Calculated properties

HSE06 run on MnFe2Ga [Immm] (remark: doubtful: it includes the strain energy of another functional's geometry) finished: formation energy = 0.2 eV/atom
SCAN0 run on SeS [P1], substitutional chlorine impurity at the selenium site (ClSe) (site 1 of 3), on 1 of 12 sublattice sites finished: computed gap between filled and empty levels = 2.379 eV, net spin moment of the cell = 1 μB, largest spin moment on one atom = 0.438 μB
MS0 run on Y3Sc3In2N8 [P2/m], neutral In vacancy (site 2 of 2), 32-atom cell, from the pure elements (remark: doubtful: it includes the strain energy of another functional's geometry) finished: formation energy = 5.3 eV
r2SCAN run on Y2Si2O7 [P21/m], Nb substituting for Si (site 2 of 2), 1 in 8 finished: net spin moment of the cell = 1 μB, largest spin moment on one atom = 0.347 μB
r2SCAN run on Pd2Au5Zn [Pbam], substitutional platinum impurity at the gold site (PtAu) (site 3 of 3), on 1 of 20 sublattice sites finished: substitution energy = 0.2 eV
PBEsol+D3 run on Cd5SeTe4 [Imm2] finished: hole mass (harmonic mean over directions) = 0.140 m_e
LDA run on ZrNi2Si(10-10) surface [P63/mmc], 10.2 Å thick film finished: density of states within about 0.2 eV of the Fermi level = 0.804 states/eV per atom
HSE12 run on MoPAs(110) surface [C2/m], 8.9 Å thick film finished: density of states within about 0.2 eV of the Fermi level = 0.299 states/eV per atom
HSE06 run on CdIn2GeAs4(100) surface [I-42m], 6.0 Å thick film finished: computed smallest direct gap = 1.087 eV
MS-B86bl run on monoclinic GeO2(001) surface [P21/c], 4.4 Å thick film finished: electron affinity = 4.9 eV
PBEsol run on CsSnBiI5Br [Cc] (remark: doubtful: the cell and its end members may not have kept one structure) finished: energy of mixing from CsSnBiBr6 and CsSnBiI6 in the P-31c structure = -8.725 meV/atom
HSE06 run on D022 VAl3 [I4/mmm], Ru substituting for Al (site 2 of 2), 1 in 27 finished: density of states within about 0.4 eV of the Fermi level = 0.361 states/eV per atom
HSE12 run on Sc3Ir2Zn [P4/mmm] (remark: doubtful) finished: density of states within about 0.2 eV of the Fermi level = 0.200 states/eV per atom
PBEsol run on Ru6Al5P [Immm] finished: density of states within about 0.4 eV of the Fermi level = 0.577 states/eV per atom
vdW-DF-C09 run on PbBrI [R-3m], neutral Cu interstitial, 24-atom cell, from the pure elements (remark: doubtful: it includes the strain energy of another functional's geometry) finished: formation energy = 2.2 eV
r2SCAN run on VPO5, neutral vanadium on the phosphorus site in a sheet, 28-site supercell finished: electron affinity = 6.1 eV
HSE06 run on MoSi2-type Ti2Pd(101) surface, 8.8 Å thick film (remark: doubtful: it includes the strain energy of another functional's geometry) finished: surface energy = 2.2 J/m2
HSE06 run on NaCuZrTe3(100) surface [Pnma], 22.1 Å thick film finished: electron affinity = 3.4 eV
HSE06 run on ZrGe [Cmcm], (010) surface, 5.0 Å film (remark: doubtful: it includes the strain energy of another functional's geometry) finished: surface energy = 1.4 J/m2
WC run on Co4PdNi(11-20) surface [P-6m2], 6.3 Å thick film finished: magnetic moment = 1.4 μB/atom
LDA run on Cu3NbS3Se [R3m], neutral vacancy on the sulfur sublattice (VS), vs. pure elements, 32 atoms/cell (remark: doubtful: it includes the strain energy of another functional's geometry) finished: formation energy = 4.6 eV
HISS run on Pd3NiSn6 [P21/c], neutral vacancy on the tin sublattice (VSn) (next to 1 Ni, 4 Pd and 4 Sn), 40-site supercell finished: density of states within about 0.4 eV of the Fermi level = 0.334 states/eV per atom
PBEsol+DMFT run on bixbyite In2O3, substitutional chromium impurity at the indium site (CrIn) (site 1 of 2), on 1 of 16 sublattice sites finished: largest lasting moment of a d shell in the paramagnet = 2.967 μB, largest instantaneous moment of a d shell = 3.095 μB
PBEsol run on RbEuAsS3 [P21/c], neutral H interstitial, 24-atom cell finished: net spin moment of the cell = 27 μB, largest spin moment on one atom = 6.687 μB
r2SCAN run on AsK4PZn [R3m], Rb-on-K substitution (next to 3 As, 6 K and 1 P), on 1 of 16 sublattice sites finished: lattice constant a = 5.694 Å, lattice constant c = 26.60 Å, mean distance from the doped site to its 10 nearest neighbours = 3.741 Å, change in volume per atom = 0.798 %
r2SCAN run on Hf5Si3 [P63/mcm], substitutional germanium impurity at the silicon site (GeSi), on 1 of 18 sublattice sites finished: lattice constant a = 7.867 Å, lattice constant c = 5.484 Å, mean distance from the doped site to its 11 nearest neighbours = 2.904 Å, change in volume per atom = 0.194 %
r²SCAN+rVV10 run on TaOI2 [C2/m], atomically thin sheet, 1-layer-thick film finished: ionization potential = 5.3 eV
r²SCAN+D3(BJ)-ATM run on CaMgLa2 [P4/mmm] finished: density of states within about 0.2 eV of the Fermi level = 0.907 states/eV per atom, mean Fermi velocity = 2.781 10⁵ m/s
PBEsol run on SrRhGa3 [I4mm], neutral vacancy on the gallium sublattice (VGa) (5-fold site), vs. pure elements, 25 atoms/cell finished: formation energy = 1.6 eV
DD-PBE0 run on Li2H4O2BrI [Pmm2], substitutional sulfur impurity at the oxygen site (SO) (site 1 of 2), on 1 of 8 sublattice sites finished: computed widest gap near the Fermi level = 6.024 eV, computed gap between filled and empty levels = 6.024 eV
r2SCAN run on LaRhPdIn2(100) surface [P4/nmm], 9.1 Å thick film finished: mean distance to the nearest neighbour = 2.606 Å, distance between the film's outermost nuclei = 8.225 Å, shortest distance between two atoms = 2.458 Å
PBEsol run on CaInN [P4/nmm] finished: formation energy = -0.6 eV/atom